Within r2SCAN+rVV10, free-standing wz-ZnO(0001) (bulk space group P6_3mc, thickness of 6 cation layers) (2×2 periodicity, ion pairs adsorbed at 4 per 36 Å², NH$_{2}$⁻ on the positive side and H⁺ on the negative side) (remark: not checked against measurements) is found to have a mean bond length of O bound to 3 cations (at the polarization's negative face) of 1.97 Å, a mean Bader charge of O bound to 3 cations (at the polarization's negative face) of -1.26 e, a mean bond length of OH bound to 3 cations (at the polarization's negative face) of 2.10 Å, a mean Bader charge of OH bound to 3 cations (at the polarization's negative face) of -0.66 e and a mean Bader charge of H2O bound to no cations (at the polarization's negative face) of -0.04 e.